Calculated properties

## O1 Sn1 (Pmn21), O-site vacancy
the study of a defect in DD-RSH-CAM (with r2SCAN+rVV10's lattice and size correction) results
distance of the deepest anion-vacancy transition level from the closest band edge in DD-RSH-CAM: 0.86 eV
DD-RSH-CAM donor ionization energy: 1.59 eV

## Cd3 Se4 Zn1 (P-43m), Se-site vacancy
the study of a defect in DD-RSH-CAM (with r2SCAN+rVV10's lattice and size correction) results
distance of the deepest anion-vacancy transition level from the closest band edge in DD-RSH-CAM: 0.94 eV
DD-RSH-CAM donor ionization energy: 0.94 eV